Compound, Symmetry, System, Method, Remark, Result
Co5Ni, Cmmm, -0.8% uniaxial strain along [100], PBEsol+DMFT, -, largest local d moment surviving at long times in the paramagnet 0.931 Bohr magnetons; instantaneous d-shell moment (maximum over sites) 1.660 Bohr magnetons; quasiparticle mass renormalisation 2.475
PdPtRhCr, "P4mm, No. 99", +3% (100) biaxial strain, PBEsol+DMFT, -, largest local d moment surviving at long times in the paramagnet 2.020 Bohr magnetons; instantaneous d-shell moment (maximum over sites) 2.836 Bohr magnetons
TiZrPtSe6, "Cm, No. 8", -, PBEsol+DMFT, -, largest local d moment surviving at long times in the paramagnet 0.035 Bohr magnetons; instantaneous d-shell moment (maximum over sites) 1.452 Bohr magnetons
PbAl4Co5, "P4/mmm, No. 123", -, PBEsol+DMFT, -, largest local d moment surviving at long times in the paramagnet 0.268 Bohr magnetons; instantaneous d-shell moment (maximum over sites) 1.356 Bohr magnetons; quasiparticle mass renormalisation 1.510
Ti2CrCoPt2Al2, P-4m2, -, PBEsol+DMFT, -, largest local d moment surviving at long times in the paramagnet 0.753 Bohr magnetons; instantaneous d-shell moment (maximum over sites) 1.868 Bohr magnetons; quasiparticle mass renormalisation 1.956
Ni2Pt3Co2, "I4mm, No. 107", -, PBEsol+DMFT, -, largest local d moment surviving at long times in the paramagnet 1.455 Bohr magnetons; instantaneous d-shell moment (maximum over sites) 1.843 Bohr magnetons; quasiparticle mass renormalisation 2.915
Ni2Pt3Fe, "P1, No. 1", Cm site ordering, PBEsol+DMFT, -, largest local d moment surviving at long times in the paramagnet 2.804 Bohr magnetons; instantaneous d-shell moment (maximum over sites) 2.970 Bohr magnetons
NiCoW2Nb4, "R-3m, No. 166", -, PBEsol+DMFT, -, largest local d moment surviving at long times in the paramagnet 0.662 Bohr magnetons; instantaneous d-shell moment (maximum over sites) 1.735 Bohr magnetons; quasiparticle mass renormalisation 1.532
Pt2FeCr, "C2/m, No. 12", -, PBEsol+DMFT, -, largest local d moment surviving at long times in the paramagnet 2.145 Bohr magnetons; instantaneous d-shell moment (maximum over sites) 2.572 Bohr magnetons
CoRu, R-3m, at 9 GPa, PBEsol+DMFT, -, largest local d moment surviving at long times in the paramagnet 0.413 Bohr magnetons; instantaneous d-shell moment (maximum over sites) 1.559 Bohr magnetons; quasiparticle mass renormalisation 1.537
IrFeMoGe, "R3m, No. 160", -, PBEsol+DMFT, -, largest local d moment surviving at long times in the paramagnet 2.257 Bohr magnetons; instantaneous d-shell moment (maximum over sites) 2.562 Bohr magnetons
RhPd3, Pmmn, -, PBEsol+DMFT, -, largest local d moment surviving at long times in the paramagnet 0.526 Bohr magnetons; instantaneous d-shell moment (maximum over sites) 1.351 Bohr magnetons; quasiparticle mass renormalisation 1.394
Au2CoSn, Fm-3m, -, PBEsol+DMFT, not the ground state, largest local d moment surviving at long times in the paramagnet 1.653 Bohr magnetons; instantaneous d-shell moment (maximum over sites) 1.850 Bohr magnetons; quasiparticle mass renormalisation 8.251
Cu2Ni3Co, "P3m1, No. 156", -, PBEsol+DMFT, -, largest local d moment surviving at long times in the paramagnet 0.978 Bohr magnetons; instantaneous d-shell moment (maximum over sites) 1.667 Bohr magnetons; quasiparticle mass renormalisation 2.225
GaRuO4, "P21/c, No. 14", -, PBEsol+DMFT, -, largest local d moment surviving at long times in the paramagnet 2.255 Bohr magnetons; instantaneous d-shell moment (maximum over sites) 2.602 Bohr magnetons
WTiO5, "Cm, No. 8", -, PBEsol+DMFT, -, largest local d moment surviving at long times in the paramagnet 0.000 Bohr magnetons; instantaneous d-shell moment (maximum over sites) 1.188 Bohr magnetons
AuNi6Ir, "P4/mmm, No. 123", keeping the IrNi6Cu lattice, PBEsol+DMFT, -, largest local d moment surviving at long times in the paramagnet 0.301 Bohr magnetons; instantaneous d-shell moment (maximum over sites) 1.048 Bohr magnetons; quasiparticle mass renormalisation 1.705
PtRhMnMg, "F-43m, No. 216", -, PBEsol+DMFT, -, largest local d moment surviving at long times in the paramagnet 3.957 Bohr magnetons; instantaneous d-shell moment (maximum over sites) 4.057 Bohr magnetons
Al3CuNi, "Imm2, No. 44", -, PBEsol+DMFT, -, largest local d moment surviving at long times in the paramagnet 0.023 Bohr magnetons; instantaneous d-shell moment (maximum over sites) 0.935 Bohr magnetons; quasiparticle mass renormalisation 1.044
PdFe5Mn2, "P4mm, No. 99", -, PBEsol+DMFT, -, largest local d moment surviving at long times in the paramagnet 3.298 Bohr magnetons; instantaneous d-shell moment (maximum over sites) 3.519 Bohr magnetons
Al5CoRu4, "P4/mmm, No. 123", keeping the Cu4CoAl5 lattice, PBEsol+DMFT, -, largest local d moment surviving at long times in the paramagnet 0.154 Bohr magnetons; instantaneous d-shell moment (maximum over sites) 1.387 Bohr magnetons; quasiparticle mass renormalisation 1.216
TiFeO3, R3c, -, PBEsol+DMFT, -, largest local d moment surviving at long times in the paramagnet 3.808 Bohr magnetons; instantaneous d-shell moment (maximum over sites) 3.838 Bohr magnetons
BiIn2Ni2Pd2Sb, "Pm, No. 6", -, PBEsol+DMFT, -, largest local d moment surviving at long times in the paramagnet 0.085 Bohr magnetons; instantaneous d-shell moment (maximum over sites) 0.985 Bohr magnetons; quasiparticle mass renormalisation 1.225
SnFe2Zr, "Fm-3m, No. 225", keeping the ZrRu2Sn lattice, PBEsol+DMFT, -, largest local d moment surviving at long times in the paramagnet 0.754 Bohr magnetons; instantaneous d-shell moment (maximum over sites) 1.907 Bohr magnetons; quasiparticle mass renormalisation 2.383